Q: What does GFN1-xTB (tight binding) give for Al4NP2As (space group Pmm2) (+1% uniaxial strain along [001], other dimensions held)?
A: The strain energy per atom is 0.572 meV per atom and the longitudinal stress in uniaxial tension (+) or compression (−) is 0.950 GPa.

Task: estimate the LDA result for BeHgMgS3 (space group #44) ((001) in-plane biaxial strain of -1.5%).
Answer: strain energy per atom 2.198 meV per atom and ⟨σ∥⟩ (tension positive) -1.164 GPa

Task: estimate the rSCAN result for AlAsGaP (space group #160) (-2% uniaxial strain parallel to [0001]).
Answer: strain energy per atom 4.208 meV per atom and longitudinal stress in uniaxial tension (+) or compression (−) -3.097 GPa

Q: What does r2SCAN give for Al2GaInN4 (space group #166) ((0001) in-plane biaxial strain of +2%)?
A: The strain energy per atom is 13.68 meV per atom and the ⟨σ∥⟩ (tension positive) is 11.17 GPa.

Q: What does r2SCAN give for InAl2P2Sb (space group P3m1) (+3.6% biaxial strain in the (0001) plane, other dimensions held)?
A: The strain energy per atom is 28.75 meV per atom and the ⟨σ∥⟩ (tension positive) is 4.807 GPa.

Task: estimate the SevenNet-0 (machine-learned potential) result for TiNbMoAl (space group P4mm) (+1.8% shear strain between [001] and [110]).
Answer: strain energy per atom 0.731 meV per atom and shear stress component 0.791 GPa

Task: estimate the PBEsol result for Ag3BiO6Tl2 (space group #12) (under biaxial strain of +1.6% in the (100) plane, other dimensions fixed).
Answer: strain energy per atom 6.533 meV per atom and ⟨σ∥⟩ (tension positive) 3.752 GPa

Q: What does PET-MAD-S 1.6 (machine-learned potential) give for zinc oxide (ZnO) (space group #186) ((11-20) in-plane biaxial strain of -0.5%)?
A: The strain energy per atom is 0.309 meV per atom and the ⟨σ∥⟩ (tension positive) is -0.871 GPa.

Task: estimate the PBEsol result for AlAsBN (space group #160) (under biaxial strain of -3% in the (11-20) plane, other dimensions fixed).
Answer: strain energy per atom 29.51 meV per atom and ⟨σ∥⟩ (tension positive) -13.37 GPa

Q: What does PET-MAD-S 1.6 (machine-learned potential) give for WC-type HfS (space group P-6m2) (+2.4% biaxial strain in the (11-20) plane, other dimensions held)?
A: The strain energy per atom is 21.66 meV per atom and the ⟨σ∥⟩ (tension positive) is 8.134 GPa.

Task: estimate the PET-OMat-S+D3(BJ) (machine-learned potential) result for trigonal selenium ((0001) in-plane biaxial strain of +1.5%).
Answer: strain energy per atom 1.066 meV per atom and ⟨σ∥⟩ (tension positive) 0.441 GPa

Task: estimate the PBEsol+D3(BJ) result for zinc-blende MgSe (space group F-43m) (+2.25% biaxial strain in the (111) plane).
Answer: strain energy per atom 6.231 meV per atom and ⟨σ∥⟩ (tension positive) 1.815 GPa

Q: What does r2SCAN give for scandium(III) sulfide (Sc2S3) (space group #167) ((11-20) in-plane biaxial strain of -0.8%)?
A: The strain energy per atom is 1.147 meV per atom and the ⟨σ∥⟩ (tension positive) is -1.095 GPa.

Task: estimate the r2SCAN result for Al3InN5Sc (space group #160) ([0001] axis strained by +2.4%, remaining dimensions unchanged).
Answer: strain energy per atom 8.111 meV per atom and longitudinal stress in uniaxial tension (+) or compression (−) 8.745 GPa

Task: estimate the SevenNet-0 (machine-learned potential) result for HgSe4SiTl2 (space group #121) ([110]–[001] shear strain: +1.2%).
Answer: strain energy per atom 0.025 meV per atom and shear stress component 0.025 GPa

Task: estimate the r2SCAN result for SnSi3 (space group Pmmn) (-2.25% biaxial strain in the (010) plane).
Answer: strain energy per atom 13.08 meV per atom and ⟨σ∥⟩ (tension positive) -4.046 GPa

Q: What does r2SCAN give for O8TiZn6 (space group #225) ([111] axis strained by +1.5%, remaining dimensions unchanged)?
A: The strain energy per atom is 1.895 meV per atom and the longitudinal stress in uniaxial tension (+) or compression (−) is 3.865 GPa.

Q: What does HSE06 give for CoCr2 (space group #227) ((111) in-plane biaxial strain of -1.5%)?
A: The strain energy per atom is 8.408 meV per atom and the ⟨σ∥⟩ (tension positive) is -8.090 GPa.

Q: What does SCAN give for zinc-blende GaAs (space group F-43m) (+4.5% uniaxial strain along [001], other dimensions held)?
A: The strain energy per atom is 17.06 meV per atom and the longitudinal stress in uniaxial tension (+) or compression (−) is 5.080 GPa.

Q: What does PET-OMat-S (machine-learned potential) give for monoclinic copper germanium sulfide (space group #9) ((001) in-plane biaxial strain of +1.5%)?
A: The strain energy per atom is 3.813 meV per atom and the ⟨σ∥⟩ (tension positive) is 2.122 GPa.

Q: What does Stillinger-Weber (force field) give for CdZnS2 (space group R3m) (-1.6% uniaxial strain along [0001])?
A: The strain energy per atom is 2.061 meV per atom and the longitudinal stress in uniaxial tension (+) or compression (−) is -1.895 GPa.

Task: estimate the HSE06 result for CGeSi6Sn4 (space group #5) ((001) in-plane biaxial strain of -1.2%).
Answer: strain energy per atom 3.091 meV per atom and ⟨σ∥⟩ (tension positive) -1.810 GPa

Q: What does MACE-MPA-0 (machine-learned potential) give for BaLaNO (space group #160) ((10-10) in-plane biaxial strain of +0.5%)?
A: The strain energy per atom is 0.501 meV per atom and the ⟨σ∥⟩ (tension positive) is 0.797 GPa.

Q: What does PBEsol give for AgAuCl6 (space group #149) ([0001]–[1-100] shear strain: +1.12%)?
A: The strain energy per atom is 0.086 meV per atom and the shear stress component is 0.108 GPa.

Q: What does r2SCAN give for AlGaIn2P3Sb (space group #8) ((001) in-plane biaxial strain of -2%)?
A: The strain energy per atom is 6.665 meV per atom and the ⟨σ∥⟩ (tension positive) is -2.188 GPa.

Task: estimate the vdW-DF2 result for In2BiSbSe4 (space group P2/m) (+1.6% biaxial strain in the (001) plane).
Answer: strain energy per atom 2.781 meV per atom and ⟨σ∥⟩ (tension positive) 0.846 GPa

Task: estimate the r2SCAN result for Ag2Br6PbSn (space group #8) ((001) in-plane biaxial strain of -1%).
Answer: strain energy per atom 0.454 meV per atom and ⟨σ∥⟩ (tension positive) -0.204 GPa

Task: estimate the LDA result for 2H delafossite cuprous aluminate ([1-100] axis strained by -4.5%, remaining dimensions unchanged).
Answer: strain energy per atom 21.87 meV per atom and longitudinal stress in uniaxial tension (+) or compression (−) -16.30 GPa

Q: What does PET-OMat-S (machine-learned potential) give for O4SiSn (space group #65) ([001]–[010] shear strain: +3%)?
A: The strain energy per atom is 2.077 meV per atom and the shear stress component is 2.168 GPa.

Q: What does r2SCAN+SOC give for FrLuSe2 (space group #166) ((10-10) in-plane biaxial strain of +1.6%)?
A: The strain energy per atom is 4.191 meV per atom and the ⟨σ∥⟩ (tension positive) is 1.283 GPa.

Task: estimate the OFR2 result for CsO4Rb2Re (space group #82) ((001) in-plane biaxial strain of +2.4%).
Answer: strain energy per atom 4.373 meV per atom and ⟨σ∥⟩ (tension positive) 1.397 GPa

Q: What does PET-OMat-S (machine-learned potential) give for InAl2N3 (space group P-3m1) (-0.8% uniaxial strain along [11-20])?
A: The strain energy per atom is 0.602 meV per atom and the longitudinal stress in uniaxial tension (+) or compression (−) is -2.460 GPa.